{"formula": "Cd2OS", "sg": "P3m1", "case": "at 1 GPa", "xc": "PBEsol", "remark": "without LO-TO splitting", "highest-frequency Γ mode without LO–TO splitting [1/cm]": 418}
{"formula": "CdZnSeTe", "sg": "P3m1", "xc": "r2SCAN", "remark": "without LO-TO splitting", "highest-frequency Γ mode without LO–TO splitting [1/cm]": 221}